DFT results

Compound & Symmetry & Theory & Remark & Enthalpy of mixing ΔH$_{mix}$ from the Cm end members Mg$_2$Zn$_4$Se$_5$Te and Mg$_2$Zn$_4$S$_5$Te [meV atom⁻¹] \\
\hline
Mg$_2$Zn$_4$SeS$_4$Te & Cm & HSE06 & doubtful: it includes the strain energy of another functional's geometry & -7.593 \\